Computed values

crystal	space group	system	functional	K0 [GPa]	measured
NaLi3H4 (sodium lithium hydride)	Pmmm, No. 47	-	PBEsol	34	-
R8 Si	-	-	PBE	80	bulk modulus = 108 GPa (Si-XII (r8), pressure derivative fixed at 5, compression)
HfPt3Se8 (hafnium platinum selenide)	C2/m, No. 12	-	r2SCAN+rVV10	36	-
Sn2TiS4Se2	P3m1, No. 156	-	PET-MAD-S 1.6+D3(BJ) (machine-learned potential)	40	-
InGaAlP3 (indium gallium aluminum phosphide)	Imm2, No. 44	-	GFN1-xTB (tight binding)	72	-
NiPt3GeSi3	Pm, No. 6	-	PET-OMat-S (machine-learned potential)	159	-
AlGa3As3Sb	Pmm2, No. 25	-	PET-MAD-S 1.6 (machine-learned potential)	62	-
K3NaSe2O8	P-3m1	on the lattice of K3NaS2O8	SevenNet-0+D3(BJ) (machine-learned potential)	53	-